Computed values

Crystal	Space group	Case	Theory	Remark	Result
gaseous InCl(NEtMe)	-	name: chloro(ethylmethylamido)indium	r²SCAN-D4//ωB97X-D3(BJ)	not checked against measurements	vertical IP 8.17 eV; EA_vert 1.32 eV; EA_ad 2.38 eV; vertical electron detachment energy of the anion 2.82 eV
an isolated pair of neutral Cs and Tl atoms	-	lowest electronic state found, relative to the separate atoms	scalar-relativistic MP2	not checked against measurements; lacks spin-orbit coupling, which matters here	two-body interaction energy at 1.2 Å separation 165.4 eV; two-body interaction energy at 1.3 Å separation 111.5 eV; two-body interaction energy at 1.4 Å separation 76.54 eV; two-body interaction energy at 1.5 Å separation 53.27 eV; two-body interaction energy at 1.6 Å separation 37.48 eV; two-body interaction energy at 1.8 Å separation 18.99 eV
OH/H-terminated Si(100)-(2×1) (one of each per dimer, all OH on the same side of the dimer row)	-	band of the Hf-O stretch of O bonded to Hf and Si (mixed with the motion of the slab's own bonds; Si-O stretch of O bonded to Hf and Si; one mode per cell) at the reacting site after the step O-H* + HfCl4 → O-HfCl3* + HCl, 1.2 nm² cell	rev-vdW-DF2	not checked against measurements; the product may have lower forms; less sure, as it couples to atoms that were held	infrared intensity per cell for polarization perpendicular to the surface 2.1 km/mol
TiN (100), bare	-	reaction [C2H5O]* + Ru(PhEt)(Et-chd) → [C2H5O]Ru(PhEt)* + Et-chd (Ru(PhEt)(Et-chd) = (1-ethyl-1,4-cyclohexadiene)(ethylbenzene)ruthenium) at a full inhibitor layer of ethanol (bound by EtOH → C2H5O* + ½ H2; 6.7 per nm²), 1.78 nm² cell, gas at 10 Pa	transition-state theory on r²SCAN+rVV10	not checked against measurements; from a constrained structure, not a true saddle; its electronic state is in doubt; with estimated vibrations	Arrhenius activation energy of the reaction from the adsorbed state at 250 °C 5.85 eV; log10 A (s⁻¹), reaction from the adsorbed state, 250 °C 13.9; decadic logarithm of the rate coefficient in s⁻¹ for reaction out of the adsorbed state at 250 °C -42.4
diplatinum silicide (Pt₂Si)	I4/mmm	(100) facet, axes: 4.0 × 4.0 × 6.0 Å	r²SCAN+rVV10//rev-vdW-DF2	not checked against measurements	specific surface energy 2.04 J/m2
Al₅Mo	R3̄c	point defect V(Al), site of multiplicity 12 and symmetry 3.	r²SCAN + dilute-defect thermodynamics with r²SCAN vibrations	this method missed its lab check on diffusion in compounds	log10 c_eq (per lattice site) at 400 °C, stoichiometric composition -8.3; log10 of the equilibrium defect site fraction (per lattice site) at 400 °C, 0.2 at.% Al excess -9.0; log10 of the equilibrium defect site fraction (per lattice site) at 400 °C, 0.2 at.% Mo excess -6.0
H at an interstitial site in amorphous In-Ga oxide (In:Ga = 3:1 at. ratio)	-	charge -1, as a hydroxyl whose O is bonded to In at 2.12 Å, In at 2.23 Å, In at 2.25 Å, with the next O 1.92 Å from H	r²SCAN	a learned potential made the glass; this method's wavenumbers just missed their lab check	O-H stretching vibration wavenumber without anharmonic correction 3359 cm-1; O–H bond length 0.984 Å; Bader charge of the hydrogen atom 0.60 e
Li/Ti co-substituted wurtzite GaN with cation-site fractions of 4.17% Li and 8.33% Ti	-	stress-free, one quasi-random Ga42Ti4Li2N48 cell, single domain	LDA	not checked against measurements	piezoelectric coefficient e33 0.87 C m⁻²; piezoelectric coefficient e31 -0.43 C m⁻²; piezoelectric coefficient e15 -0.28 C m⁻²; clamped-film piezoelectric coefficient e31,f -0.69 C m⁻²